Calculated properties

| Formula | Space group | Case | Functional | Remark | Result |
|---|---|---|---|---|---|
| Mo4AlGeC2 | P-6m2, No. 187 | constrained to the Nb4AlGeC2 lattice | mBEEF | - | DOS near EF (about ±0.2 eV) 0.570 states/eV per atom |
| Cs2LiSbCl6 | Fm-3m, No. 225 | - | GGA-PBEsol | - | calculated lowest direct bandgap 3.252 eV |
| Li3GaTe4 | I-42m | - | GGA-PBEsol | doubtful: the cell is unstable against strain in DFT | elastic constant C11 27.28 GPa; elastic constant C12 21.66 GPa; elastic constant C13 19.13 GPa; elastic constant C33 52.89 GPa; elastic constant C44 2.27 GPa |
| Zr2MnIr2ZnAl2 | Fmm2, No. 42 | - | MACE-MPA-0 (machine-learned potential) | without LO-TO splitting | ω_max(Γ) 302 1/cm |
| Mn6CN2 | P-31m, No. 162 | external pressure of 5 GPa | GGA-PBEsol | - | net magnetization 1.14 Bohr magnetons per atom |
| CaIrCoSi2 | F222 | I-4m2 order | optPBE-vdW | - | DOS near EF (about ±0.4 eV) 0.400 states/eV per atom |
| Ga5Al3N4As4 | R3m, No. 160 | constrained to the Ga5Al3N4P4 lattice | GGA-PBEsol | - | DOS near EF (about ±0.4 eV) 0.113 states/eV per atom |
| PbGeSi4N8 | I-4, No. 82 | - | GGA-PBEsol | - | harmonic average of the effective mass of holes over crystal directions 1.425 mₑ |
| NpAsTe | P4/nmm, No. 129 | uniaxial strain ε = +1% along [001] | HSE06 | - | DOS near EF (about ±0.2 eV) 0.645 states/eV per atom; DOS spin polarization near EF 78.48 %; maximum site-projected spin moment 3.340 Bohr magnetons |
| RbCd4P2As | R-3m, No. 166 | - | GGA-PBEsol | - | V/N 25.2 Å³ per atom |
| Ag4CuIn5 | P3m1, No. 156 | - | optB88-vdW | - | DOS near EF (about ±0.2 eV) 0.344 states/eV per atom |
| VAg3 | I4/mmm, No. 139 | - | WC | not the ground state | net magnetization 0.69 Bohr magnetons per atom |
| Al8N2AsP3Sb2 | C2, No. 5 | constrained to the Ga8N2AsP3Sb2 lattice | GW (G₀W₀@HSE06) | - | calculated band gap 1.76 eV |
| Pb2Hg2SSe3 | R3m, No. 160 | - | HSE06 | - | calculated lowest direct bandgap 1.041 eV |
| Pd5Ag2Te | I4mm, No. 107 | uniaxial strain ε = +2.4% along [001] | HISS | - | calculated band gap 0.00 eV |
| AlZn2SbO6 | R3 | on the lattice of ScZn2SbO6 | TASK | - | electron effective mass m* 0.31 mₑ |
| Li2NiBr5 | Cm | +1.6% biaxial strain in the (010) plane | GGA-PBEsol | - | net magnetization 0.00 Bohr magnetons per atom |
| Cs2BaCdAs2 | P-4m2, No. 115 | - | HSE06 | - | lattice parameter along the a axis 5.194 angstrom; unit cell dimension c 8.542 angstrom; calculated density 4.795 g/cc; average nearest-neighbor distance ⟨dNN⟩ 3.325 angstrom |
| Tl3AsO4 | P-43n, No. 218 | - | TASK | - | calculated lowest direct bandgap 2.689 eV |
| HfNbTaTiC4 | P-1, No. 2 | (100) plane strained biaxially by -2.4%, remaining dimensions unchanged | r²SCAN | - | DOS near EF (about ±0.4 eV) 0.264 states/eV per atom; total energy per atom referenced to zero strain 30.15 meV/atom; average of the two in-plane principal stresses (tension taken as positive) -18.90 GPa |
| TiPdGe | F-43m | - | LDA | - | energy difference ΔE with respect to the Pnma phase 105.5 meV/atom |
| Cu7Cd | Fm-3m, No. 225 | - | HSE06 | - | DOS near EF (about ±0.2 eV) 0.247 states/eV per atom |
| C6H3Cl2NO2 | P21/m, No. 11 | external pressure of 6 GPa | HSE06+D3(BJ) | - | calculated lowest direct bandgap 3.041 eV |
| C6H22Br4N2Sn | P-1, No. 2 | external pressure of 2 GPa | HSE06+D3(BJ) | - | electron effective mass m* 0.96 mₑ |
| FeIr4In3 | P4/mmm, No. 123 | (001) plane strained biaxially by -2.4% | r²SCAN | - | V/N 15.7 Å³ per atom |
| BeCu4S5 | R3m, No. 160 | - | PET-OMat-S (machine-learned potential) | - | ΔEf -0.34 eV/atom |
| Hf6Sn2As | P-62m, No. 189 | - | optB88-vdW | - | calculated band gap 0.00 eV |
| Sc4AsSe4 | C2/m | - | r²SCAN | - | ΔEf -1.92 eV/atom |
| In2Ga3Sb5 | Cm, No. 8 | - | r²SCAN | - | ΔEf -0.22 eV/atom |
| Ba4PtPd | C2/m, No. 12 | - | GGA-PBEsol | - | DOS near EF (about ±0.2 eV) 0.453 states/eV per atom |
| W3ZrS6Te2 | Imm2, No. 44 | - | rVV10 | - | DOS near EF (about ±0.4 eV) 0.440 states/eV per atom |
| C10H10O4Te2 | P-1, No. 2 | external pressure of 1 GPa | r2SCAN+D3(BJ) | - | calculated band gap 2.56 eV |